Calculated properties

AlInGa₆Te₆S₂ in Cm | DFT (LDA) (remark: doubtful: it includes the strain energy of another functional's geometry) | enthalpy of mixing ΔH$_{mix}$ from the P3m1 end members InGa$_3$Te$_3$S and AlGa$_3$Te$_3$S: -6.599 meV/atom